First-principles data

Ca₂FeAlAsO₃ (P4/nmm, tetragonal) | r2SCAN meta-GGA | largest sphere-integrated spin magnetic moment: 2.76 Bohr magnetons
TaVSe₄ (C2/m, monoclinic) | r2SCAN+rVV10 | shear modulus μ: 26.1 GPa | modulus of elasticity in tension: 63.6 GPa | lateral contraction ratio ν: 0.22 | density: 6.94 g/cm^3 | inverse volume compressibility: 32.2 GPa | universal anisotropy index (5G_V/GR + KV/KR − 6): 2.7
K₂PbHfTe₄ (P2/m, monoclinic) | r2SCAN+rVV10 shifted to the HSE06 gap | refractive index n for 589 nm light polarised almost normal to the a–b plane: 2.95 | refractive index nb at 589 nm: 3.93 | n (λ = 589 nm, E at 3° to a): 5.61
La₃NiIr₂Zn₃ (P6̄2m, hexagonal) | r2SCAN meta-GGA | electronic density of states N(EF) with SO coupling: 0.60 per eV per atom | atomization energy per atom with SOC: 4.26 eV per atom